Sn2MgSb2 [R-3m, No. 166]; r2SCAN with spin-orbit coupling; inversion energy by r2SCAN (negative if inverted) -0.37 eV
SnPbCa2Sr4O2 [Cmmm, No. 65]; r2SCAN with spin-orbit coupling; inversion energy by r2SCAN (negative if inverted) -0.55 eV
AuAgCa2As2 [Pmmn, No. 59]; r2SCAN with spin-orbit coupling; inversion energy by r2SCAN (negative if inverted) -0.42 eV
Bi2OS2 [P4/nmm, No. 129]; r2SCAN with spin-orbit coupling; inversion energy by r2SCAN (negative if inverted) 2.36 eV
CaGe2As2 [R-3m, No. 166]; r2SCAN with spin-orbit coupling; inversion energy by r2SCAN (negative if inverted) -0.02 eV
La4Sb3As [Pm-3m, No. 221]; r2SCAN with spin-orbit coupling; inversion energy by r2SCAN (negative if inverted) -0.31 eV
CdAs [Pbca, No. 61]; r2SCAN with spin-orbit coupling; inversion energy by r2SCAN (negative if inverted) 1.98 eV
Au2CaSrAs2 [Pnnm, No. 58]; r2SCAN with spin-orbit coupling; inversion energy by r2SCAN (negative if inverted) -0.80 eV
Sb2As2Se3 [R-3m, No. 166]; r2SCAN with spin-orbit coupling; inversion energy by r2SCAN (negative if inverted) -1.05 eV
GaSb [R-3m]; r2SCAN with spin-orbit coupling; inversion energy by r2SCAN (negative if inverted) 0.25 eV
Au2LaNaAs2 [Pnnm, No. 58]; r2SCAN with spin-orbit coupling; inversion energy by r2SCAN (negative if inverted) -0.47 eV
Nb2TaLiN4 [Pmma, No. 51]; r2SCAN with spin-orbit coupling; inversion energy by r2SCAN (negative if inverted) -0.93 eV
HgLiAs [Pnma, No. 62]; r2SCAN with spin-orbit coupling; inversion energy by r2SCAN (negative if inverted) -0.59 eV
SbAs [C2/m]; r2SCAN with spin-orbit coupling; inversion energy by r2SCAN (negative if inverted) -0.42 eV
La2PtBiSb [R3m]; r2SCAN with spin-orbit coupling; inversion energy by r2SCAN (negative if inverted) -0.21 eV
BiIn2BaSb [P21/m, No. 11]; r2SCAN with spin-orbit coupling; inversion energy by r2SCAN (negative if inverted) 0.11 eV
SnZn2Sb2 [C2/m, No. 12]; r2SCAN with spin-orbit coupling; inversion energy by r2SCAN (negative if inverted) 0.20 eV
Bi2InCdRb [P21/m, No. 11]; r2SCAN with spin-orbit coupling; inversion energy by r2SCAN (negative if inverted) -0.24 eV
Li2BaGe [Pmmn]; r2SCAN with spin-orbit coupling; inversion energy by r2SCAN (negative if inverted) 0.66 eV